DFT results

Formula, Symmetry, Method, Result
Sr-Ni-Ga compound SrNi4Ga6, "P-6m2, no. 187", DFT-r2SCAN, nearest-neighbour Ni–Ga distance 2.42 Å; nearest-neighbour spacing d(Ni–Ni) 2.49 Å; nearest-neighbour Sr–Ga distance 3.13 Å
potassium lead indium fluoride (KPbInF6), "Imma, no. 74", DFT-r2SCAN, nearest-neighbour In–F distance 2.05 Å; nearest-neighbour Pb–F distance 2.40 Å; nearest-neighbour K–F distance 2.92 Å
Ca2F2O2, "C2/m, no. 12", DFT-r2SCAN, nearest-neighbour spacing d(O–O) 1.48 Å; nearest-neighbour Ca–F distance 2.36 Å
thallium silver iodide (Tl2AgI3), "R-3, no. 148", r²SCAN+rVV10, nearest-neighbour Ag–I distance 2.78 Å; nearest-neighbour spacing d(Ag–Ag) 3.10 Å; nearest-neighbour Tl–I distance 3.42 Å
YbTcO3, R3c, DFT-r2SCAN, nearest-neighbour Tc–O distance 2.04 Å; nearest-neighbour Yb–O distance 2.24 Å
Bi2CuO12Se4, "P21/c, no. 14", DFT-r2SCAN, nearest-neighbour Se–O distance 1.69 Å; nearest-neighbour Cu–O distance 1.92 Å; nearest-neighbour Bi–O distance 2.27 Å
In6ReO12, R-3, DFT-r2SCAN, nearest-neighbour Re–O distance 1.92 Å; nearest-neighbour In–O distance 2.08 Å
EuGe3H2K3O10, "Pnma, no. 62", DFT-r2SCAN, nearest-neighbour O–H distance 1.00 Å; nearest-neighbour Ge–O distance 1.71 Å; nearest-neighbour Eu–O distance 2.25 Å; nearest-neighbour K–O distance 2.70 Å
RbCu3Sc2S5, Cmcm, DFT-r2SCAN, nearest-neighbour Cu–S distance 2.27 Å; nearest-neighbour Sc–S distance 2.54 Å; nearest-neighbour Rb–S distance 3.24 Å
magnesium vanadium nickel antimonide (Mg2VNi3Sb3), "Cc, no. 9", DFT-r2SCAN, nearest-neighbour V–Ni distance 2.39 Å; nearest-neighbour Ni–Sb distance 2.50 Å; nearest-neighbour Mg–Ni distance 2.62 Å
lithium manganese aluminum oxide (Li2MnAlO4), "P21/c, no. 14", r²SCAN+U, nearest-neighbour Al–O distance 1.77 Å; nearest-neighbour Mn–O distance 1.87 Å; nearest-neighbour Li–O distance 1.96 Å
lithium lead vanadium oxide (LiPbVO5), "C2/c, no. 15", DFT-r2SCAN, nearest-neighbour V–O distance 1.70 Å; nearest-neighbour Li–O distance 1.88 Å; nearest-neighbour Pb–O distance 2.06 Å
Co3Si, I4/mcm, DFT-r2SCAN, nearest-neighbour Co–Si distance 2.35 Å
rubidium lithium barium fluoride (RbLiBaF4), "Cmcm, no. 63", DFT-r2SCAN, nearest-neighbour Li–F distance 1.96 Å; nearest-neighbour Ba–F distance 2.65 Å; nearest-neighbour Rb–F distance 2.78 Å
Hf-Ir-Ga compound Hf3Ir2Ga3, "P-62m, no. 189", DFT-r2SCAN, nearest-neighbour Hf–Ir distance 2.71 Å; nearest-neighbour Ir–Ga distance 2.84 Å
nickel copper silicide (Ni2CuSi4), "R-3m, no. 166", DFT-r2SCAN, nearest-neighbour Ni–Si distance 2.27 Å; nearest-neighbour Ni–Cu distance 2.36 Å
potassium lanthanum cerium selenide (K3La3CeSe8), "R-3m, no. 166", r²SCAN+rVV10, nearest-neighbour Ce–Se distance 2.87 Å; nearest-neighbour La–Se distance 3.01 Å; nearest-neighbour K–Se distance 3.32 Å
PuO2(IO3)2, P21/c, r²SCAN+rVV10, nearest-neighbour Pu–O distance 1.75 Å; nearest-neighbour I–O distance 1.80 Å
ordered W0.25Mo0.75Te0.5Se1.5, "P-6m2, no. 187", r²SCAN+rVV10, nearest-neighbour Mo–Se distance 2.54 Å; nearest-neighbour W–Se distance 2.54 Å; nearest-neighbour Mo–Te distance 2.69 Å
La-Pd-Ag-Sn compound LaPdAgSn2, "P4/nmm, no. 129", DFT-r2SCAN, nearest-neighbour Pd–Sn distance 2.61 Å; nearest-neighbour Ag–Sn distance 2.79 Å; nearest-neighbour La–Sn distance 3.47 Å
Ba-Au-Ga compound Ba3Au3Ga, "C2/m, no. 12", DFT-r2SCAN, nearest-neighbour Au–Ga distance 2.55 Å; nearest-neighbour spacing d(Au–Au) 3.09 Å; nearest-neighbour Ba–Au distance 3.41 Å
La-Fe-Ga compound LaFeGa2, "Cmmm, no. 65", DFT-r2SCAN, nearest-neighbour spacing d(Fe–Fe) 2.45 Å; nearest-neighbour Fe–Ga distance 2.48 Å; nearest-neighbour La–Ga distance 3.30 Å
Lu6Cu23, Fm-3m, DFT-r2SCAN, nearest-neighbour spacing d(Cu–Cu) 2.43 Å; nearest-neighbour Lu–Cu distance 2.84 Å
sodium plutonium chloride (Na3PuCl8), "P2, no. 3", r²SCAN+U, nearest-neighbour Pu–Cl distance 2.61 Å; nearest-neighbour spacing d(Cl–Cl) 2.67 Å; nearest-neighbour Na–Cl distance 2.72 Å